DFT results

vacancy-compensated Be-doped Pca2₁ ZrO2, Be on 3.12% of cation sites and vacancies on 1.56% of O sites, (111) film, εxx = εyy = -2%, single SQS cell (Zr31BeO63) by r²SCAN+rVV10 (remark: not checked against measurements) → lattice constant a 5.227 Å, lattice constant b 5.039 Å, lattice constant c 5.029 Å
gas-phase reaction Si(CH3)2(N(CH3)2)2 + SiCl(OSiH3)3 → SiCl(CH3)2(N(CH3)2) + Si(OSiH3)3(N(CH3)2), second reactant: a molecular model of a chloride; surface modeled: silica by ωB97M-V//ωB97X-D3(BJ) (remark: not checked against measurements) → reaction enthalpy at 298 K -26.8 kJ/mol, Gibbs energy of reaction at 100 °C and 1 bar -24.8 kJ/mol, Gibbs energy of reaction at 200 °C and 1 bar -24.8 kJ/mol, Gibbs energy of reaction at 300 °C and 1 bar -24.9 kJ/mol, Gibbs energy of reaction at 400 °C and 1 bar -25.0 kJ/mol
gas-phase reaction Hf(nBu)Cl3 → HfCl3 + nBu by a collision-limit estimate on ωB97M(2)//PBE0-D3(BJ) (remark: not checked against measurements) → log10 of an upper bound on the high-pressure rate constant in s⁻¹ (200 °C) -14.9, log10 of an upper bound on the high-pressure rate constant in s⁻¹ (300 °C) -8.9, log10 of an upper bound on the high-pressure rate constant in s⁻¹ (400 °C) -4.7
the reaction Al(CH3)3I* → Al(CH3)2I* + CH3* on Al-terminated γ-TiAl(110) by harmonic transition-state theory on RPBE//rev-vdW-DF2 (remark: only an estimate, as no saddle converged; a reactant or product has no intact minimum; further bonds break past the saddle) → log10 of the forward rate constant in s⁻¹ (200 °C) 8.8, log10 of the forward rate constant in s⁻¹ (300 °C) 9.5, log10 of the forward rate constant in s⁻¹ (400 °C) 10.1
product complex (PC) for WCl5 + N2H4 → W(NH2NH)Cl4 + HCl (protolysis, gas phase), multiplicity = 2 by ωB97M-V//ωB97X-D3(BJ) (remark: not checked against measurements; strong spin-orbit coupling is left out) → enthalpy at 298 K relative to the separated reactants -75.5 kJ/mol
gas-phase reaction Mn(EtCp)2 → Mn(EtCp) + EtCp by a collision-limit estimate on ωB97M(2)//PBE0-D3(BJ) (remark: not checked against measurements; the functionals disagree widely; far from the other functionals; a ground state's spin is unsure) → log10 of an upper bound on the high-pressure rate constant in s⁻¹ (200 °C) -22.1, log10 of an upper bound on the high-pressure rate constant in s⁻¹ (300 °C) -14.4, log10 of an upper bound on the high-pressure rate constant in s⁻¹ (400 °C) -8.9
SiH3F* → SiH3* + F* on Ni/Si-terminated NiSi(111) by optB88-vdW//rev-vdW-DF2 (remark: the same calculation in rev-vdW-DF2 missed its lab check) → activation barrier from the adsorbed reactant 0.74 eV, energy of the transition state relative to the gas-phase reactant 0.39 eV
elemental silicon, interstitial Tc atom, total magnetic moment 0 μB for q = +1 and 1 μB for q = 0 by HISS (remark: such values missed their lab check) → emission width at 0 K (electron capture at charge +1) 0.05 eV, emission width at 0 K (hole capture at charge 0) 0.06 eV
α-Al2O3 (R-3c), interstitial Mo, in its lowest form at each charge by r2SCAN (remark: the supercell may bias an open shell's anisotropy; not checked against measurements) → slope of the formation energy with tensile biaxial strain in the (001) plane (charge +1, Fermi level at the valence band top) -351 meV/%, slope of the formation energy with tensile strain under uniaxial stress along [100] (charge +1, Fermi level at the valence band top, minimum over orientations) -138 meV/%, slope of the formation energy with tensile strain under uniaxial stress along [100] (charge +1, Fermi level at the valence band top, maximum over orientations) -114 meV/%
*CH3C(CH2)(CH3)N → *CH3C(CH3)N + *CH2 on the Si-terminated (10-12) facet of TaSi2 by harmonic transition-state theory on optB88-vdW//rev-vdW-DF2 (remark: the same calculation in rev-vdW-DF2 missed its lab check on barriers; the barrier may be far too high, as the path may not begin at the reactant's lowest pose) → log10 of the forward rate constant in s⁻¹ (200 °C) -0.5, log10 of the forward rate constant in s⁻¹ (300 °C) 2.0, log10 of the forward rate constant in s⁻¹ (400 °C) 3.8
first transition state in the aqueous cleavage of the Ge-Si bond of Ge(SiH3)(OH)2-SiH3 (a cluster model of SiGe) by HF with acetic acid, 3 further explicit waters, etchant at 1 mol/L, its parts already together, associative path; at this point: Ge-F forms and 2 H transfers by B3LYP-D4/C-PCM → Ge-Si distance (bond to the leaving group) 2.395 Å, magnitude of the imaginary frequency 81 cm-1, Ge-F distance (forming bond) 2.628 Å, angle between the forming bond and the bond to the leaving group 83 degrees
bare Mo(110) vs. methylated amorphous SiO2 standing in for SiOCH, σ(Si-CH3) = 2.8 nm⁻², σ(OH) = 1.4 nm⁻², initial uptake of bis(ethylcyclopentadienyl)ruthenium after the inhibitor 3-hexyne (100 Pa; a full layer wherever it stays), precursor pressure of 10 Pa by transition-state theory on rev-vdW-DF2//r²SCAN+rVV10 (no better than guessing on published processes) (remark: this method missed its lab check on sticking probabilities; first steps on ideal surfaces, not a film's selectivity; one patch of a glass that a learned potential made; the limits are for a further step that takes 1 s or no time; the slab may have a lower form; this approach missed its lab check on selectivity; uptake on Mo(110) is rough; uptake on SiOCH may be too high) → lower limit of log10 of the uptake rate on Mo(110) over that on SiOCH (150 °C) -1.0, upper limit of log10 of the uptake rate on Mo(110) over that on SiOCH (150 °C) 1.9
NiAl (Pm-3m), free-standing 0.72 nm thick (100) film, 5 atomic layers, both faces Al-terminated, with 6.1 O atoms/nm² adsorbed in an ordered layer on the top face, 300 K, current along [011] by r2SCAN (remark: not checked against measurements; for the clean film: a slightly lower magnetic state may exist) → ratio to the clean film's ballistic conductance (along the same crystal direction) 0.726
the reactant complex of the gas-phase oxidative addition RhCl(PF3)2 + SiH2Cl2 → Rh(SiH2Cl)Cl2(PF3)2, singlet by PW6B95-D3(BJ)//ωB97X-D3(BJ) (remark: not checked against measurements) → enthalpy at 298 K relative to the separated reactants -71.5 kJ/mol
amorphous SiN:H containing 20 at.% hydrogen (modeled as Si44N62H26), reaction Si-H + HBr → Si-Br + H2 of one molecule with one Si-H bond, at one 1.47 Å bond picked for a low transition state, with the attacked Si bonded to 1 H and 3 N, and the leaving H to 1 Si, in the product by r²SCAN+rVV10 (remark: the glass is a bond-switching model; the molecule splits at another bond first) → distance from the attacked Si to the molecule's Br 2.22 Å
gas-phase dissociative electron attachment e⁻ + n-C4F9 → 1-C4F8 + F⁻, parent molecule: nonafluorobutyl radical by PBE0-D3(BJ)//ωB97X-D3(BJ) (remark: not checked against measurements) → thermochemical threshold energy at 0 K -0.75 eV
bare copper(111), reaction C6H13S* + H2 → HexSH + H* at a full inhibitor layer of hexanethiol (bound by HexSH → C6H13S* + ½ H2; 6.1 per nm²), cell footprint 1.48 nm², gas pressure set to 10 Pa by transition-state theory on r²SCAN+rVV10 (remark: this method missed its lab check on layers' densities and losses; a higher saddle may lie on the way) → log10 of the net rate per site in s⁻¹, ignoring competing reactions (150 °C) -12.8, log10 of the net rate per site in s⁻¹, ignoring competing reactions (250 °C) -8.8, log10 of the net rate per site in s⁻¹, ignoring competing reactions (350 °C) -6.6, log10 of the net rate per site in s⁻¹, ignoring competing reactions (450 °C) -5.2
S substituting for Cu at the coincidence interface of Al-terminated θ-CuAl2(001) with TiN(001), one solute atom per 0.72 nm², matched at 1:4 surface cells, rotated by 0°, TiN strained by 0.3% and 0.3% by r2SCAN (remark: this method missed its lab check; an idealized interface, with no sites tried inside the TiN) → Rice-Wang change in the work of separation per solute atom (negative if embrittling) (solute on the TiN fracture surface) -0.27 eV, change in the work of separation per area (solute on the TiN fracture surface) -0.06 J/m²
F-for-O substitution in amorphous In-Zn oxide with 5 In to every 1 Zn, site mean, EF set to the CBM, μ values = ½E(F2) and ½E(O2) by HSE06 (remark: a learned potential made the glass; not checked against measurements; some sites trap no further electrons; some of its traps are shallow in r2SCAN, and may ionise in a larger cell) → formation energy (charge -1) 0.73 eV
reaction of adsorbed RuCl4 with adsorbed Al to form adsorbed RuCl3 and adsorbed AlCl on the Al-terminated (100) facet of RuAl by harmonic transition-state theory on RPBE//rev-vdW-DF2 (remark: a bond is so stretched that an adsorbate may be little more than its pieces; the saddle is only one stage's, and another may be higher; DFT didn't follow the whole path) → log10 of the backward rate constant in s⁻¹ (300 °C, per site at unit coverages) 3.8
m-Hf0.5Zr0.5O2 (001) slab in vacuum (P21/c, 6 cation layers), layered Hf/Zr ordering, 1 adsorbed HCl per face, 27 Å² surface cell by r²SCAN on r²SCAN+rVV10 geometries (remark: not checked against measurements; sensitive to the arrangement of H) → magnitude of the difference between its faces' vacuum levels 0.67 eV
gas-phase dissociation GeH2(NMe3)⁺ → GeH2 + NMe3⁺ by ωB97M-V//ωB97X-D3(BJ) (remark: not checked against measurements) → dissociation energy at 0 K 1.91 eV
HF attack on a GeCl3-OGeH3 cluster representing GeO2 with Ge–O bond rupture in aqueous medium, 3 additional explicit water molecules, 1 M etchant, associative mechanism by PBE0-D3(BJ)/SMD//B3LYP-D4 (remark: this method missed its lab check) → Gibbs energy of the reactant complex relative to the separated reactants (25 °C) 32.7 kJ/mol, Gibbs energy of the first transition state relative to the separated reactants (Ge-F forms and 2 H transfers, 25 °C) 43.9 kJ/mol, Gibbs energy of the first intermediate relative to the separated reactants (adduct, 25 °C) 21.7 kJ/mol, Gibbs energy of the second transition state relative to the separated reactants (Ge-O forms and H transfer, 25 °C) 47.5 kJ/mol, Gibbs energy of the second intermediate relative to the separated reactants (adduct, 25 °C) 18.1 kJ/mol, Gibbs energy of the third transition state relative to the separated reactants (Ge-O breaks and H transfer, 25 °C) 46.9 kJ/mol
4H-carborundum, complex formed by B on the C site and an interstitial O atom, 4H polytype, charge +1, Cs symmetry, local vibrational mode: the 2nd highest of 4, an asymmetric Si-B-Si stretch by r2SCAN → harmonic wavenumber 1019 cm-1, harmonic wavenumber (¹⁰B in place of ¹¹B at the defect's B) 1056 cm-1
amorphous Ta2O5 with 4.7 OH per nm², reaction [C4H9O3P]H* + Hf(NMe2)4 → [C4H9O3P]Hf(NMe2)3* + HNMe2 (Hf(NMe2)4 = tetrakis(dimethylamido)hafnium) at a full inhibitor layer of butylphosphonic acid (bound by BuPO3H2 + OH* → PC4H10O3* + H2O; 4.7 per nm²), less one molecule per cell,, 1.27 nm² cell by r²SCAN+rVV10 (remark: not checked against measurements; one patch of a glass that a learned potential made; the reference layer relaxed to a lower form; the slab has a lower form) → transition-state energy (relative to the separated reactants) -0.90 eV, activation barrier (from the adsorbed state) 0.00 eV, reaction energy (from the separated reactants to the adsorbed products) -1.96 eV, reaction energy (from the separated reactants to the separated products) -1.37 eV
low-cristobalite SiO2 (101) facet terminated by single silanols at 4.9/nm², C atom (in C4H10AlO4; bonded to 3 H and C; one of 2 alike) of the adsorbed product of the step O-AlMe(OiPr)* + O3 → O-Al(OiPr)(OOOMe)* (earlier: AlMe2(OiPr) monomer binds at O-H and loses Me as CH4), surface coverage 0.61 nm⁻² by r²SCAN ΔSCF on r²SCAN+rVV10 geometries (remark: its lab check passed, but had no case like this; the product may have lower forms) → core-level C 1s binding energy (from the vacuum level of the adsorbate-free surface, calibrated to one measured line) 290.04 eV
freestanding (011)-oriented nonpolar Pbcn HfO2 thin film with a thickness of 12 cation layers, hkl relative to a 4.9 Å × 5.7 Å × 5.2 Å cell, unpassivated by r²SCAN+rVV10 (remark: the same calculation in HSE06 missed its lab check; the k-mesh can miss a band edge) → ionisation energy (from the bulk band edge, mean of both faces) 8.02 eV
gaseous AlMe3(OH2), name: aquatrimethylaluminium by ωB97X-D3(BJ) → shortest Al-C distance (center to ligand) 1.964 Å, longest Al-C distance (center to ligand) 1.976 Å, Al-O distance 2.069 Å, C-Al-C angle 118 degrees, smallest C-Al-O angle 96 degrees, largest C-Al-O angle 102 degrees
gas-phase reaction AlH2Cl → AlH + HCl by RPBE//PBE0-D3(BJ) (remark: the same calculation in ωB97M-V missed its lab check on main-group barriers; the saddle lies below the separated products) → activation enthalpy at 298 K (one step) 254.3 kJ/mol
B2 ScAl, geometry optimized at the r²SCAN level by PBEsol → mean Fermi velocity 4.98 ×10⁵ m/s
pair of neutral Cl and Re atoms in vacuum, lowest potential curve found, separated-atom asymptote set to zero by scalar-relativistic ωB97M-V (remark: not checked against measurements) → interaction energy (0.3 Å apart) 7429.9 eV, interaction energy (0.35 Å apart) 4970.8 eV, interaction energy (0.4 Å apart) 3437.8 eV, interaction energy (0.45 Å apart) 2421.2 eV, interaction energy (0.5 Å apart) 1738.2 eV, interaction energy (0.6 Å apart) 958.3 eV
bare ruthenium(0001), RuO4 adsorbed on a full inhibitor layer of acetic acid (bound by AcOH → C2H3O2* + ½ H2; 7.6 per nm²), less one molecule per cell,, cell footprint 1.57 nm², gas pressure set to 10 Pa by transition-state theory on r²SCAN+rVV10 (remark: not checked against measurements; with estimated vibrations) → log10 of the equilibrium fractional coverage by the intact molecule, ignoring reactions (250 °C) 0.0